## MgTa2N3 (P63/mcm)
DFT (r2SCAN) results
calculated electronic band gap: 0.00 eV